First-principles data

According to SCAN, AgPb (P4/mmm) (1 + 1 superlattice) has a resistivity times mean free path, ρλ (along c) of 11.00 10⁻¹⁶ Ω m².